r2SCAN shifted to the HSE06 gap predicts that RbSnF5 [C2/c] has a c-axis refractive index at 589 nm of 1.35, a refractive index nb at 589 nm of 1.37 and an index of refraction for 589 nm light polarized perpendicular to the bc-plane of 1.37.